Computed values

Within HSE06+SOC, electrons in the conduction band of trigonal SrGeWO₆ [P312] is found to have a Seebeck coefficient S at T = 900 K and doping concentration 1e+18 cm⁻³ of -656 μV K⁻¹, a Seebeck coefficient S at T = 900 K and doping concentration 1e+19 cm⁻³ of -458 μV K⁻¹, a Seebeck coefficient S at T = 900 K and doping concentration 1e+20 cm⁻³ of -264 μV K⁻¹ and a Seebeck coefficient S at T = 900 K and doping concentration 1e+21 cm⁻³ of -91 μV K⁻¹.
Within r²SCAN, CaGeO3 [I41/a] (at 600 K) is found to have a 100 × F_cubic/F_harmonic at classical thermal displacements of 22, a percentage contribution of four-phonon processes to the scattering of heat-carrying phonons of 9 and a percent of lattice heat conduction due to interband phonon tunneling of 37.
Ti3P-type Ta₃Ge (T = 300 K) was studied in r²SCAN (remark: metallic, and in good metals electrons carry most of the heat; the lattice part leaves out scattering by electrons, so may be too high), where its lattice heat conductivity equals 7.1 W/m-K, its lattice thermal conductivity κ_l in the absence of isotopic disorder equals 7.1 W/m-K, its lattice thermal conductivity including grain-boundary scattering (100 nm grains) equals 4.0 W/m-K, its phonon thermal diffusivity D_ph equals 3.1 mm²/s, its C_V per unit volume equals 2.27 MJ/(m³ K) and its heat-capacity-weighted phonon–phonon linewidth in per cent of frequency equals 0.52.
Within HSE06+SOC, electrons in the conduction band of rhombohedral KZn₂(BO₃)Cl₂ [R32] is found to have a Seebeck coefficient S at T = 600 K and doping concentration 1e+18 cm⁻³ of -492 μV K⁻¹, a Seebeck coefficient S at T = 600 K and doping concentration 1e+19 cm⁻³ of -297 μV K⁻¹ and a Seebeck coefficient S at T = 600 K and doping concentration 1e+20 cm⁻³ of -123 μV K⁻¹.
Within r²SCAN, monoclinic LiLaO₂ [P2₁/c] is found to have an electron Fröhlich coupling constant of 4.03, an electron polaron binding energy of 287 meV, a hole Fröhlich coupling constant of 4.54, an E_b (hole polaron) of 325 meV and an average energy of the polar longitudinal-optic modes of 67 meV.
Within r²SCAN, α-ZrSi is found to have an axial thermal expansivity (1/a)(da/dT) at 300 K of 7.9 ppm/K, a thermal expansion coefficient along the b axis at 300 K of 8.0 ppm/K and an α_c(300 K) of 6.5 ppm/K. Experimentally, ZrSi (phase not stated) has a linear thermal expansion coefficient of 8.3 10⁻⁶/K.
Within r²SCAN, triclinic Lu₄Zr₃O₁₂ [P1] (remark: signs depend on the cell's orientation) is found to have a r62 of -1.36 pm/V, a r11 of -0.93 pm/V, a r12 of 0.85 pm/V, a r21 of -0.78 pm/V, a r13 of -0.71 pm/V and a r61 of 0.66 pm/V.
Within r²SCAN, orthorhombic K₂O₂ [Cmce] (T = 300 K) is found to have a lattice heat conductivity of 3.2 W/m-K, a lattice thermal conductivity κ_l in the absence of isotopic disorder of 3.2 W/m-K, a lattice thermal conductivity including grain-boundary scattering (100 nm grains) of 2.4 W/m-K, a phonon thermal diffusivity D_ph of 1.6 mm²/s, a C_V per unit volume of 1.94 MJ/(m³ K) and a heat-capacity-weighted phonon–phonon linewidth in per cent of frequency of 6.8.
orthorhombic Rb₂TiO₃ [Cmce] was studied in r²SCAN, where its cell volume per atom equals 19.9 Å³ per atom.
Within r²SCAN+rVV10, Rb3Ru2Cl9 [P63/mmc] is found to have a vibrational free energy F_vib at T = 50 K of 30 meV per atom, a vibrational free energy F_vib at T = 100 K of 25 meV per atom, a vibrational free energy F_vib at T = 200 K of 2 meV per atom, a vibrational free energy F_vib at T = 298 K of -31 meV per atom, a vibrational free energy F_vib at T = 600 K of -174 meV per atom and a vibrational free energy F_vib at T = 1000 K of -424 meV per atom.
Within r²SCAN, tetragonal SiS2 [I-42d] is found to have a single-crystal elastic constant C11 of 59.0 GPa, a single-crystal elastic constant C12 of -2.4 GPa, a single-crystal elastic constant C13 of 29.2 GPa, a single-crystal elastic constant C33 of 55.0 GPa, a single-crystal elastic constant C44 of 36.3 GPa and a single-crystal elastic constant C66 of 17.4 GPa.
Within r²SCAN+rVV10, trigonal SnB₂O₃F₂ [P31m] (T = 300 K) is found to have a median mean free path of heat-carrying phonons of 55 nm, a median phonon group velocity (heat-carrying modes) of 3.0 km s⁻¹ and a median τ of heat-carrying phonons of 15 ps.
Within r²SCAN+SOC, orthorhombic SrPtO₃ [Cmcm] (remark: The undoped crystal's own electrons and holes change the coefficient by 10 μV/K or more up to 10¹⁸ per cm³ at 900 K, and the second set's often at heavier doping and lower temperature too. Those values hang on the gap, and on giving electrons and holes the same relaxation time. r2SCAN usually makes a gap too narrow. HSE06 gives these bands a gap of 2.86 eV) is found to have a S (undoped, 900 K) of -186 μV K⁻¹.
Within r²SCAN+SOC, p-type carriers in C11b MoGe₂ (remark: The undoped crystal's own electrons and holes change the coefficient by 10 μV/K or more up to 10²⁰ per cm³ at 300 K, up to 10²¹ at 600 K and up to 10²¹ at 900 K, and the second set's often at heavier doping and lower temperature too. Those values, of which some even have their sign reversed, hang on the overlap, and on giving electrons and holes the same relaxation time. HSE06 gives these bands no gap) is found to have a Seebeck coefficient S at T = 600 K and doping concentration 1e+18 cm⁻³ of -26 μV K⁻¹, a Seebeck coefficient S at T = 600 K and doping concentration 1e+19 cm⁻³ of -26 μV K⁻¹, a Seebeck coefficient S at T = 600 K and doping concentration 1e+20 cm⁻³ of -22 μV K⁻¹ and a Seebeck coefficient S at T = 600 K and doping concentration 1e+21 cm⁻³ of 17 μV K⁻¹.
Within r²SCAN, TiRu3O8 [Immm] (at 600 K) (remark: metallic, and in good metals electrons carry most of the heat; the lattice part leaves out scattering by electrons, so may be too high) is found to have a κ_lat (a axis) of 8.7 W/m-K, a lattice contribution to the b-axis thermal conductivity of 6.8 W/m-K and a c-axis lattice thermal conductivity of 8.2 W/m-K.
orthorhombic La₂SiO₄Te [Pbcm] was studied in r²SCAN, where its Δa/a (%) per 1% ΔV/V equals 0.23, its percentage b-axis strain at 1% volumetric strain equals 0.41 and its percent expansion of the c axis for 1% volume expansion equals 0.36.
tetragonal CuZn₂AlTe₄ [I4̄2m] was studied in r²SCAN+rVV10 and r²SCAN, where its frequency of the most intense IR-active phonon equals 308 cm^-1, its band strength A of the most intense IR absorption equals 511 km/mol, its total infrared absorption intensity equals 1308 km/mol and its highest polar LO phonon frequency equals 320 cm^-1.
Within r²SCAN+SOC, electrons in the conduction band of orthorhombic Sc₂TiO₅ [Cmc2₁] is found to have a Seebeck coefficient S at T = 600 K and doping concentration 1e+18 cm⁻³ of -787 μV K⁻¹, a Seebeck coefficient S at T = 600 K and doping concentration 1e+19 cm⁻³ of -589 μV K⁻¹, a Seebeck coefficient S at T = 600 K and doping concentration 1e+20 cm⁻³ of -391 μV K⁻¹ and a Seebeck coefficient S at T = 600 K and doping concentration 1e+21 cm⁻³ of -193 μV K⁻¹.
Within r²SCAN, tetragonal Zr₂Ag [I4/mmm] is found to have a square root of the per-axis mean-square displacement (MSD) of Zr at 0 K of 0.038 angstrom and a square root of the per-axis mean-square displacement (MSD) of Ag at 0 K of 0.045 angstrom.
Holes in MgCd4O5 [I-4] was studied in r²SCAN+SOC (remark: The undoped crystal's own electrons and holes change the coefficient by 10 μV/K or more up to 10¹⁸ per cm³ at 600 K and up to 10¹⁹ at 900 K, and the second set's often at heavier doping and lower temperature too. Those values, of which some even have their sign reversed, hang on the gap, and on giving electrons and holes the same relaxation time. r2SCAN usually makes a gap too narrow. HSE06 gives these bands a gap of 1.62 eV), where its peak relaxation-time-normalized power factor at 300 K equals 20 ×10¹⁰ W/(m K² s), its peak relaxation-time-normalized power factor at 600 K equals 41 ×10¹⁰ W/(m K² s) and its peak relaxation-time-normalized power factor at 900 K equals 50 ×10¹⁰ W/(m K² s).
Within r²SCAN+rVV10, Mg4CdSe5 [P3m1] is found to have a ΔE_hull of 17 meV per atom, a cohesive energy of 3.52 eV atom⁻¹ and a crystallographic density D_x of 3.78 g cm⁻³.
Ba6Hf5S16 [I4/mmm] was studied in HSE06+SOC, where its a-axis Seebeck coefficient α_a (undoped, T = 900 K) equals -512 μV K⁻¹.
Within HSE06+SOC, electrons in the conduction band of fluorite-type BaCl₂ is found to have a Seebeck coefficient S at T = 900 K and doping concentration 1e+18 cm⁻³ of -731 μV K⁻¹, a Seebeck coefficient S at T = 900 K and doping concentration 1e+19 cm⁻³ of -533 μV K⁻¹, a Seebeck coefficient S at T = 900 K and doping concentration 1e+20 cm⁻³ of -337 μV K⁻¹ and a Seebeck coefficient S at T = 900 K and doping concentration 1e+21 cm⁻³ of -156 μV K⁻¹.
Within r²SCAN+rVV10 and r²SCAN, NbIrSe4 [Cm] is found to have an electron Fröhlich coupling constant of 0.267, an electron polaron binding energy of 6.2 meV, an electron polaron effective mass of 0.65 m0 and an average energy of the polar longitudinal-optic modes of 23 meV.